Simulation summary

r²SCAN run on inverse trirutile Cr2TeO6 (remark: with a line 83% as strong at 654 cm⁻¹) finished: position of the strongest infrared absorption line = 523 cm⁻¹